Computed values

At the PBEsol ΔSCF on r²SCAN+rVV10 geometries level, a Cl atom (bonded to Ga; one of 3 alike) of intact adsorbed GaCl3 on alpha-quartz SiO2(0001) bearing 9.7 geminal silanol groups per square nanometer (adsorbed at an areal density of 0.70/nm²) (remark: its lab check passed, but had no case like this) shows a BE(Cl 2p3/2) relative to E_vac of the surface prior to adsorption (single-line experimental calibration) of 204.72 eV. At the HSE06 on r²SCAN geometries level, a Zn atom (bonded to 4 O at 1.88 to 2.03 Å) in a-InZnO (In:Zn = 1:5) (defect-free quenched configuration #4) (remark: such values missed their lab check; a learned potential made the glass) shows a nuclear quadrupole coupling constant C_Q of ⁶⁷Zn of 17.3 MHz. At the transition-state theory on r²SCAN+rVV10 with rev-vdW-DF2's prefactor level, a single Sn adatom on bare tetragonal W2N(001), of the β-Mo2N type (remark: this method missed its lab check on barriers; the slab's magnetism may be an artefact; the surface is metastable, as it has a lower form) shows a jump rate per path along the easiest diffusion direction at 25 °C of 2.1e-10 s⁻¹, a jump rate per path along the easiest diffusion direction at 100 °C of 6e-06 s⁻¹, a jump rate per path along the easiest diffusion direction at 250 °C of 0.73 s⁻¹ and a jump rate per path along the easiest diffusion direction at 400 °C of 480 s⁻¹. According to RPBE//r²SCAN+rVV10, the etch step (*N)2SiF2 + HCl(g) → (*N)SiClF2 + *NH (HCl breaking the Si-N back bond; once the site has reacted with 1 HF) on non-crystalline Si3N4 with surface concentrations [NH2] = 4.3 nm⁻² and [NH] = 4.3 nm⁻² (Si site, starting coordination 2 F (1.59, 1.60 Å) + 2 N (1.71, 1.73 Å), rupture of the 1.71 Å bond, lateral cell area 1.16 nm²) (remark: not checked against measurements; one patch of a glass that a learned potential made; one site of one small amorphous model; the surface is metastable, as it has a lower form) has a reaction energy at the most favourable site found (product relative to separated reactants) of -0.69 eV. According to GGA-PBEsol, Ag_n (n = 6) on bare rutile-phase TiO2(110) (best structure from the search, no reaction with the substrate) (remark: the same calculation in r2SCAN+rVV10 missed its lab check; depends on the slab's thickness) has an Eb/n relative to isolated adatoms (positive = attractive) of 1.08 eV, a ΔE for detaching one adatom to infinite separation on the surface of 1.16 eV, a formation energy per atom with respect to bulk metal of 1.07 eV, an energy released per atom on forming the adsorbed cluster from free gas-phase atoms (positive if exothermic) of 2.02 eV, a binding energy relative to separate adsorbed clusters of 4 and 2 atoms (positive if bound) of 1.41 eV and a binding energy relative to separate adsorbed clusters of 3 and 3 atoms (positive if bound) of 0.78 eV. According to LAK on r²SCAN geometries, an H atom (of a hydroxyl; nearest O at 0.986 and 1.83 Å; its O has In at 2.21 Å (which has 6 O), In at 2.23 Å (5 O)) at an O vacancy holding two H (charge +2; as one H on metal and a hydroxyl; the missing O was bonded to 4 In; nearest metals In at 1.9 Å, In at 2.0 Å, In at 2.4 Å, In at 2.6 Å and In at 3.3 Å) in amorphous In-Zn oxide (In:Zn = 2:1) (remark: such values missed their lab check, which had only other elements; a learned potential made the glass; includes a lasting rearrangement of the glass) has a ²H quadrupole coupling C_Q (eQV_zz/h) of 0.229 MHz and an asymmetry ηQ of the quadrupole coupling tensor of 0.09. At the r²SCAN+rVV10//rev-vdW-DF2 level, the elementary step Ni(CH2CHCH2)2* → Ni(CH2CHCH2)(CH2CCH2)* + H* on the Si termination of NiSi2(111) at 15.6 nm⁻² Ni precoverage (simulation cell of 1.15 nm² in the surface plane) (remark: the same calculation in rev-vdW-DF2 missed its lab check on clean surfaces' barriers; an adsorbed state may be short-lived) shows an ETS − EIS, with the adsorbed reactant as initial state of 0.89 eV. At the HSE level, the Ga(Zr) defect in m-O2Zr (charge 0, spin 1/2, about C1 symmetry, nucleus: O with 3 Zr at 2.05 to 2.20 Å, 2.73 Å from the atom with the most spin) (remark: a lower, rearranged state exists) shows a ¹⁷O principal hyperfine coupling constant (smallest in magnitude) of -1.69 MHz, an oxygen-17 hyperfine interaction tensor eigenvalue with the middle absolute value of -2.07 MHz, an oxygen-17 hyperfine interaction tensor eigenvalue farthest from zero of -26.5 MHz and a core contribution to the ¹⁷O Fermi contact term of 6.82 MHz. According to rev-vdW-DF2, Cu(CH3C(CH2)CH3) adsorbed on Al/Cu-terminated η2-CuAl(001) (axes b < c < a) has an adsorbate net charge from Bader charge analysis of -0.52 e, an adsorption-induced work function shift Δφ for a surface area of 1.23 nm² per adsorbate of -0.35 eV and a highest adsorbate normal-mode frequency (harmonic approximation) of 3105 cm-1. At the HSE06 ΔSCF on r²SCAN geometries level, an In atom (neighbours O at 2.07, 2.10, 2.11, 2.13 and 2.24 Å; nearest metal In at 3.07 Å) in a-InZnO (In:Zn = 1:1) (defect-free quenched configuration #6) (remark: not checked against measurements; a learned potential made the glass) shows an indium 3d core-level binding energy minus its mean value in the film without defects of -0.22 eV. According to r²SCAN+rVV10 on r²SCAN geometries, cleavage through a sheet of Al on Mo sites in the (100) plane of Mo (Im-3m) (2.52 Al per nm² or 1 per 4 primitive cells of the plane, neutral cell, cut between atomic planes 1.58 Å apart) (remark: the same calculation in r2SCAN missed its lab check; r2SCAN probably overstates the clean faces' magnetism) has a change in relaxed work of separation per Al atom (bulk-to-surface segregation energy, negative if embrittling) of -1.32 eV and a relative change in relaxed W_sep vs. the pure crystal of -7.1 %. At the r²SCAN on HSE06 geometries level, the (N(O)–Si(Hf)) defect complex in zircon-type HfO4Si (charge 0, spin 1/2, about Cs symmetry, nucleus: Hf with 7 O at 2.11 to 2.25 Å and 1 N at 2.41 Å, 2.41 Å from the atom with the most spin) shows a Voronoi spin population of the atom of -0.011 electrons. At the r²SCAN+rVV10 with HSE06 band edges level, the Sb(Mg) defect in CdMg3Te4 (P-43m) (alloy with ordered site occupancies) (remark: spin-orbit coupling matters here, and is left out; a charge may not be stable; the host's gap may be too narrow) shows a (2+/+) charge transition level above the VBM of 0.29 eV and a (2+/+) charge transition level below the CBM of 2.47 eV. According to ωB97M-V/SMD//B3LYP-D4, the SiH2(GeH3)-GeH3 + HO2⁻ reaction in aqueous solution (Si–Ge bond oxidation, SiGe cluster model) (1 explicit waters beyond the reactants, c(etchant) = 1 mol/L, multistep oxidation) (remark: this method missed its lab check; the change with temperature is unreliable; with so few waters the barrier may be far off; ωB97M-V's barriers for Ge and SiGe are far above those from measured etch rates) has a Gibbs free energy of activation ΔG‡ at 80 °C for the greatest climb from the reactants or any previously reached minimum of 47.0 kJ mol⁻¹ and a log10 of the per-bond transition state theory rate in s⁻¹ at 80 °C in 1 M etchant of 5.9. At the ωB97X-D3(BJ) level, the gas-phase reaction TiHF3 + H2 → TiH2F2 + HF shows a reaction entropy change ΔS at 298 K and a pressure of 1 bar of 26.2 J/(mol K) and a ΔZPE of reaction of 6.8 kJ mol⁻¹. According to LC-ωPBE-D3(BJ)/SMD//B3LYP-D4 with no outer waters, the aqueous conversion of [Zr(C9H6NO)(OH)3(H2O)] (distorted octahedral, singlet, ligand bound by 1 phenolic O and 1 ring N) to [Zr(C9H6NO)(OH)3(H2O)2] (octahedral, singlet, ligand bound by 1 phenolic O) (balanced by liquid water; ligand, in any protonation state: 8-hydroxyquinolinate) (remark: not checked against measurements) has a standard ΔG at 25 °C of 36.5 kJ mol⁻¹. According to r²SCAN+rVV10, a wurtzite Al0.67Sc0.33N(0001) capacitor with short-circuited Mo(110) electrodes (8 cation planes thick, ordered alloy with zigzag chains of the rarer cation, at -2% biaxial strain, bcc Mo strained to fit the film, abrupt single-domain model, planes counted from the interface that the polarization points away from) (remark: not checked against measurements; the electrode is strained by up to 6.3%) has an out-of-plane component of the cation–anion relative polar displacement for cation layer 1 of 0.60 Å, an out-of-plane component of the cation–anion relative polar displacement for cation layer 2 of 0.58 Å, an out-of-plane component of the cation–anion relative polar displacement for cation layer 3 of 0.58 Å, an out-of-plane component of the cation–anion relative polar displacement for cation layer 4 of 0.58 Å, an out-of-plane component of the cation–anion relative polar displacement for cation layer 5 of 0.58 Å and an out-of-plane component of the cation–anion relative polar displacement for cation layer 6 of 0.58 Å. According to r²SCAN, the La(Ni) defect in Ni2Si (Pnma) (lowest-energy inequivalent site) (remark: not checked against measurements) has a heat of solution of lanthanum (references: bulk La and bulk Ni) of 4.64 eV. At the r²SCAN level, the (Mg(Ga)–O(As)) defect complex in zinc-blende AsGa (F-43m) (most favourable atomic arrangement for each defect charge) shows a lowest principal value of the defect elastic dipole, q = -1, Fermi energy at the valence-band maximum (expansion positive) of -9.7 eV, a second-largest principal value of the elastic dipole tensor Pij at q = -1 with the Fermi level at the valence band edge (positive sign for expansion) of -8.7 eV and a largest principal elastic dipole component, q = -1, Fermi level referenced to and set at the VBM (positive sign for lattice dilation) of 1.2 eV. According to r²SCAN+rVV10, the reaction AlMe2* → AlMe* + Me* (further dissociation; following AlMe3 → AlMe2* + Me*; the grafted Al is bonded to two Si of the surface) on bare Si(100) surface, p(2×2) buckled-dimer reconstruction (periodic cell with a 1.18 nm² cross section) (remark: its k-points omit Γ, so the gap may be too wide) has a theoretical pre-reaction bandgap of the thin slab with surface states included of 0.54 eV, a theoretical HOMO–LUMO gap of the thin slab at the TS (including surface states) of 0.83 eV and a theoretical post-reaction bandgap of the thin slab with surface states included and the products still adsorbed of 0.50 eV. At the HSE06-D3(BJ)//r²SCAN+rVV10 level, the reaction Al(C2H5)2* + F* + C2H6(g) → Al(C2H5)3* + HF(g) at a top Al atom (originally bonded to 5 F) on α-AlF3(11-20) (lateral cell area of 1.39 nm²) (remark: not checked against measurements; a state may be metastable) shows a ligand-uptake reaction energy of 2.56 eV. At the LAK on r²SCAN geometries level, 3C-SiC (F-43m) with O on 3.12% of the C sites (1.5×10²¹ cm⁻³) (periodic array of neutral dopants, at the undoped r2SCAN lattice, site symmetry 3m, no spin-orbit coupling) (remark: not checked against measurements; another form is close in energy, and other methods may prefer it) shows a scattering potential of the dopant for conduction electrons (product of cell volume and r.m.s. matrix element, wave vector change 1.44 Å⁻¹, 0.00 eV from the band edge) of 160 eV Å³. According to r²SCAN+rVV10 on rev-vdW-DF2 geometries, an ordered monolayer of the thiol C6HF5S (R-SH → RS* + ½ H2, R = pentafluorophenyl) on unmodified RuAl (110) surface (remark: not checked against measurements; r2SCAN+rVV10's magnetism here may be an artefact; a small difference, which magnifies errors; at one density or more, a packing with broken molecules is lower, so the layer may not last) has a ΔE per added molecule (2.66 → 3.19 molecules/nm², ΔE < 0 favorable) of -2.3 eV and a ΔE per added molecule (3.19 → 3.99 molecules/nm², ΔE < 0 favorable) of -2.4 eV. According to LAK on r²SCAN geometries, an O vacancy (charge +1) in amorphous Ga-Zn oxide (Ga:Zn = 2:1) (remark: not checked against measurements; a learned potential made the glass; such forms are almost never the stable ones; some sites may ionize in a larger cell) has a total In, Ga and H hyperfine broadening of the ESR signal (1σ), average of 33 sites of 82.5 mT, a second-moment width √M2 of the whole EPR spectrum from In, Ga and H hyperfine couplings (lowest of 33 sites) of 3.4 mT, a square root of the second central moment of the full In, Ga and H EPR hyperfine pattern, maximum over 33 sites of 137.2 mT and a 1σ dispersion across 33 sites of the root-mean-square width of the complete electron paramagnetic resonance spectrum from In, Ga and H hyperfine couplings of 32.0 mT. According to r²SCAN, cleavage on the (010) plane of Cu3Sn (Pmmn) (D0a structure, axes b < c < a, cut between atomic planes 2.14 Å apart, with Cu and Sn outermost on both sides) (remark: not checked against measurements) has a relaxed work of separation W_sep in the 1×1 surface cell (both surfaces combined) of 2.09 J m⁻², a sum of the unrelaxed surface energies of the two cleavage faces (γ1 + γ2) of 2.26 J m⁻², a σ_max of the rigid traction–separation curve of 17.0 GPa, an opening displacement at peak traction of 0.53 Å and a rigid separation energy per cut bond of 0.31 eV. According to HSE, interstitial O near the a-Al2O3/a-In3GaZn2O8 interface (2.9 Å from interface 2 inside amorphous Al2O3, coordinated by 2 Al + 1 In in the +2 charge state and by 2 Al + 1 Zn in the -2 state) (remark: one site in one model; includes a wider rearrangement of the stack; the defect moves or rebonds away from this site; not converged with the cell's size; its depth differs with its charge; this method missed its lab check; includes rebonding) has a configuration-coordinate difference ΔQ between the 0 and -2 charge states of 23.9 amu^½ Å. At the RPBE//r²SCAN+rVV10 level, the reaction 1/2 O2(g) → O(surface) on O/H-Ge(110) (one H atop every surface Ge, 8.8 O per nm²) (lateral cell area of 1.36 nm²) (remark: r2SCAN+rVV10 missed its lab check on metals) shows a coverage-averaged reaction energy, 0 → this coverage of -2.40 eV and a mean reaction energy between 4.4 nm⁻² and this coverage of -2.39 eV. At the PBE0-D3(BJ)/SMD//B3LYP-D4 level, the Si-N bond-breaking reaction in wet etching of silicon nitride (modeled as a Si(NHSiH3)2(NH2)-NH2 cluster) by aqueous HF2⁻ with NH4⁺ (3 additional explicit water molecules, 1 M preassociated etchant, associative pathway) (remark: this method missed its lab check; ωB97M-V's Si-N barriers are far below those from measured etch rates) shows a Gibbs free energy barrier at 25 °C (largest rise from the reactants or any preceding minimum, including off-path minima) of 28.1 kJ mol⁻¹ and a log10 of the per-bond transition state theory rate in s⁻¹ at 25 °C with 1 M preformed etchant complex of 7.9. According to RPBE on r²SCAN geometries, vacancy-mediated Y diffusion in Al3Ti (I4/mmm) (occupying the Al lattice site, associated with a missing Al atom) (remark: not checked against measurements; activation energies built on it missed their lab check) has a migration energy in the (001) plane of 1.47 eV, an upper bound on the migration barrier for three-dimensional diffusion of 2.07 eV and an energy of the highest solute–vacancy exchange transition state above the lowest-energy solute–vacancy pair of 1.47 eV. According to r²SCAN with half a core hole, an O atom (neighbours Ga at 1.89 Å (which has 4 O), In at 2.06 Å (5 O), In at 2.16 Å (6 O)) in a-InGaZnO4 (low density, 5.53 g/cc) (quenched sample no. 6, free of defects, convolved with a 1 eV broadening function, energies calibrated on the observed peak of ZnO) (remark: such values missed their lab check; a learned potential made the glass) has a X-ray absorption onset E_onset at the O K edge (0.25 Mb criterion) of 531.56 eV, a center of gravity of the O K-edge absorption from 528 to 548 eV of 538.52 eV, an O K-edge XANES peak energy (peak 1 of 3) of 533.7 eV, an O K-edge photoabsorption peak location (no. 2 of 3) of 536.9 eV and an oxygen K-edge NEXAFS peak position (3rd peak out of 3) of 545.4 eV. At the r²SCAN level, H interstitial defect in amorphous SnO2 (156-atom cell, configuration 6) (remark: a learned potential made the glass; not checked against measurements) shows a mean relative energy of all O-site configurations vs. the lowest-energy structure found, charge +1 of 1.18 eV and a std. dev. of E over all O sites, charge state +1 of 0.45 eV. According to HISS, near-interface V_Al, Si3N4 on the polar faces of Al0.25Ga0.75N (in Al0.25Ga0.75N, 3.9 Å from interface 2 (Al0.25Ga0.75N (000-1), N face, against Si3N4), 4 N neighbours) (remark: one site in one model; the same calculation in HSE06 missed its lab check) has a (+1/0) charge transition level above the VBM of Al0.25Ga0.75N of 1.42 eV and a (0/-1) charge transition level above the VBM of Al0.25Ga0.75N of 2.02 eV.